Task: estimate the DFT-r2SCAN result for a Zn atom (bonded to 4 O; 3.77 Å from the defect) at interstitial H (charge +1; as a hydroxyl; nearest metals Ga at 2.4 Å, In at 2.5 Å, In at 2.7 Å, In at 2.9 Å and In at 3.0 Å) in InGaZnO4 in the amorphous state (remark: not checked against measurements; a learned potential made the glass; without the cell's charged background, about 0.2 eV higher per unit of positive charge; with the core hole its sign may differ).
Answer: initial-state Zn 1s binding-energy shift (relative to its element's mean in the defect-free film) 0.71 eV and initial-state Zn 1s binding-energy shift (relative to the same atom without the defect) 0.27 eV